Crystal; Case; Method; Remark; Layer-averaged cation Bader charge (cation layer 7, numbered from the positive face of the polarisation) [e]; Layer-averaged cation Bader charge (cation layer 8, numbered from the positive face of the polarisation) [e]
substrate-free Hf₀.₅Zr₀.₅O₂ film with a thickness of 8 cation layers, cut parallel to the (011) plane of the polar Pca21 crystal; polar axis c, Hf and Zr in alternate planes, at +1.5% biaxial strain, bare; r2SCAN+rVV10; "not checked against measurements; it may have no barrier to the lower form; only metastable"; 2.66; 2.61